Calculated properties

When ordered Hf1.5Ti1.5C2 (space group P3m1) (12 GPa) is calculated with DFT (r2SCAN), the lattice constant a is 3.120 Å, the lattice constant c is 15.31 Å, the density is 9.354 g/cm³, the mean distance to the nearest neighbour is 2.131 Å, the shortest distance from Hf to its first shell of neighbours is 2.162 Å and the longest distance from Hf to its first shell of neighbours is 2.287 Å. When WMoRu3Co3 (space group Pm) is calculated with DFT-PBE, the mean distance from the W site to its 12 nearest neighbours is 2.644 Å. When SrHF (space group F-43m) is calculated with DFT (LDA) (remark: without LO-TO splitting), the highest zone-center phonon is 871 cm⁻¹. When SiSn (space group F-43m) is calculated with SevenNet-0 (machine-learned potential), the energy relative to the Cm structure is 21.75 meV/atom.